Within r²SCAN, Zn2Ge3O8 in C2/m is found to have a Fröhlich coupling constant α for electrons of 1.34, an electron polaron stabilization energy of 99 meV, a polaron mass for electrons of 0.37 m_e, a hole–LO-phonon Fröhlich coupling αh of 3.92, a binding energy of the hole polaron of 301 meV and an average ħω_LO of 73 meV.

Within r²SCAN, SrB4O6F2 in P-1 is found to have a Fröhlich coupling constant α for electrons of 2.93, an electron polaron stabilization energy of 211 meV, a polaron mass for electrons of 1.2 m_e, a hole–LO-phonon Fröhlich coupling αh of 14.7 and an average ħω_LO of 69 meV.